Simulation summary

optPBE-vdW gives Ti₂Se₃ in R3̄c a density of states within about 0.2 eV of the Fermi level of 0.753 states/eV per atom. PBEsol gives MoRuGe₄(010) surface in P2₁/m (3.5 Å thick film) a density of states within about 0.2 eV of the Fermi level of 0.939 states/eV per atom.